With HSE, we obtain for interstitial O in MgO (space group Fm-3m) (charge +1, spin 1/2, about C2h symmetry, nucleus: O with 6 Mg at 2.10 to 2.13 Å, 2.58 Å from the atom with the most spin, mean of 4 alike) a net p spin on the atom (in its PAW sphere) of 0.030 electrons. With r²SCAN-D4//ωB97X-D3(BJ), we obtain for the bimolecular gas-phase abstraction step SiH₃ + WO₂Cl₂ → SiH₃Cl + WO₂Cl (remark: the same calculation in ωB97M-V missed its lab check on transition metals' reaction enthalpies; strong spin-orbit coupling is left out) a reaction enthalpy at 298 K of 10.3 kJ/mol. Calculations on CH₃CNCH₃* dissociation to CH₃NCCH₂* + H* at the (111) surface of copper with harmonic transition-state theory on optB88-vdW//rev-vdW-DF2 (remark: the same calculation in rev-vdW-DF2 missed its lab check on barriers) yield a log10 of the forward rate constant in s⁻¹ (200 °C) of -3.1, a log10 of the forward rate constant in s⁻¹ (300 °C) of -0.4, a log10 of the forward rate constant in s⁻¹ (400 °C) of 1.4 and a log10 of the backward rate constant in s⁻¹ (300 °C, per site at unit coverages) of 7.2. With ωB97M-V/SMD//B3LYP-D4, we obtain for the aqueous-phase reaction between Br₂ and InCl₂(PH₂)(H₂O) forming PH₂Br and InBrCl₂(H₂O) (1 molar in pure water, molecules treated as undissociated, explicit solvent omitted) (remark: checked against only a few measurements) a Gibbs energy of reaction at 25 °C of -179.2 kJ/mol and an electronic energy of reaction of -182.1 kJ/mol.